Simulation summary

| crystal | symmetry | system | method | remark | result | expt. |
|---|---|---|---|---|---|---|
| Ta3Mo3Ge2Si | P-62m, hexagonal | - | SevenNet-0 (machine-learned potential) | - | minimum optical phonon frequency ω_min at the Γ point (imaginary modes negative) 51.50 cm-1 | - |
| K2H2SSe | Pm, monoclinic | - | DFT (r2SCAN) | without LO-TO splitting | top zone-centre optical mode 2645 cm-1 | - |
| ZrS2Br2 | C2/m, monoclinic | - | BEEF-vdW | - | hole effective mass (harmonic mean over directions) 3.240 m_e; arithmetic mean of the Voigt and Reuss shear moduli 8.25 GPa; Young's modulus E in the Hill approximation 21.27 GPa; ν_VRH 0.290 | - |
| LiTiPdGa | F-43m, cubic | - | WC | - | mean atomic volume 14.0 Å³ per atom | - |
| RhNiP | F-43m, cubic | - | DFT (PBEsol) | - | C44 61.72 GPa; direction-averaged Drude plasma frequency 5.576 eV; bulk resistivity × MFP, directional mean 10.40 10⁻¹⁶ Ω m²; ν_VRH 0.367; speed of sound (longitudinal, polycrystalline) 6.181 km/s; vt (polycrystal) 2.836 km/s | - |
| ZnAsP | I2_12_12_1, orthorhombic | - | DFT-LDA | - | minimum optical phonon frequency ω_min at the Γ point (imaginary modes negative) 79.42 cm-1 | - |
| Hg2Ag3 | C2/m, monoclinic | - | DFT (r2SCAN) | - | formation enthalpy 0.03 eV/atom | - |
| CrS | P63/mmc | on the lattice of CrSe | BEEF-vdW | without LO-TO splitting | top zone-centre optical mode 224 cm-1 | - |
| GaAsSSe3 | P1 | - | DFT (PBEsol) | - | mean atomic volume 25.2 Å³ per atom | - |
| BaRuAs | P4/nmm, tetragonal | +1% biaxial strain in the (001) plane | WC | doubtful: it relaxed to a cell whose proportions differ from the given one's by over 8% | mean atomic volume 26.3 Å³ per atom | - |
| Ta2Mo3 | I4/mmm | - | SevenNet-0 (machine-learned potential) | - | formation enthalpy -0.25 eV/atom | - |
| lonsdaleite (C) | P6_3/mmc, hexagonal | - | DFT (PBEsol) | - | C44 461.8 GPa; max. Γ phonon freq. (computed cell) 1311 cm-1; ν_VRH 0.077; speed of sound (longitudinal, polycrystalline) 18.12 km/s; vt (polycrystal) 12.27 km/s; elastic-constant Debye temperature TD 2239 K | C (cubic, Fd-3m): transverse speed of sound = 12.31 km/s (298 K, quasi-isotropic); C (diamond, Fd-3m): Poisson's ratio = 0.069, longitudinal speed of sound = 18000 m/s (average value), Debye temperature = 2230 K |
| SrAl2Ge2O8 | P-3, trigonal | - | SCAN | - | calculated bandgap 4.49 eV | - |
| Mg2PtAuSb2 | P-4m2 | - | vdW-DF3-opt1 | - | density of states N(E) averaged over approximately EF ± 0.4 eV 0.231 states/eV per atom | - |
| IrRh2Ga3 | P4/mmm | - | DFT (r2SCAN) | - | formation enthalpy -0.63 eV/atom | - |
| Mg3MnFe2Pt6 | Cmmm, orthorhombic | - | DFT (PBEsol) | not the ground state; doubtful: it relaxed to a cell whose proportions differ from the given one's by over 8% | bulk modulus B0 164 GPa | - |
| WAl | Fd-3m | - | DFT (PBEsol) | - | density of states N(E) averaged over approximately EF ± 0.2 eV 0.244 states/eV per atom; mean Fermi velocity ⟨vF⟩ 4.360 10⁵ m/s; direction-averaged Drude plasma frequency 3.113 eV; bulk resistivity × MFP, directional mean 27.58 10⁻¹⁶ Ω m² | - |
| WHfS2Se2 | R3m, rhombohedral | - | DFT-LDA | - | mean atomic volume 19.6 Å³ per atom | - |
| Rb3CrO3F3 | R3, rhombohedral | - | mBJ | doubtful | average electron effective mass 6.44 m_e | - |
| Ca2AsSb2 | Immm | - | MACE-MPA-0 (machine-learned potential) | - | arithmetic mean of the Voigt and Reuss shear moduli 22.21 GPa; Young's modulus E in the Hill approximation 57.39 GPa; ν_VRH 0.292; speed of sound (longitudinal, polycrystalline) 3.953 km/s; vt (polycrystal) 2.142 km/s; elastic-constant Debye temperature TD 236.2 K | - |
| NaLi2BiBr6 | R-3, rhombohedral | +0.75% biaxial strain in the (0001) plane | PBEsol+D3 | - | mean atomic volume 27.2 Å³ per atom | - |
| PtPN | P2_13, cubic | - | MS-PBEl | - | ΔH_mix relative to PtN2 (Pa-3) and PtP2 (Pa-3) -127.6 meV atom⁻¹ | - |
| Rb2KTlBr4 | P2/m, monoclinic | - | hybrid DFT (HSE06) | - | calculated smallest direct gap 4.694 eV | - |
| TaBiV2O10 | Amm2 | - | PBEsol+U | - | average electron effective mass 1.43 m_e | - |